{"formula": "LiSiNO", "sg": "Pca21", "case": "(100) surface, 13.0 Å film", "xc": "GGA-PBEsol", "electron affinity (EA) [eV]": 2.39}
{"formula": "MnP-type PtSi (001)", "case": "5.9 Å thick film", "xc": "GGA-PBEsol", "mean nearest-neighbour distance [angstrom]": 2.438, "extent of the slab's atomic coordinates along the surface normal [angstrom]": 4.880, "shortest nearest-neighbor distance [angstrom]": 2.424}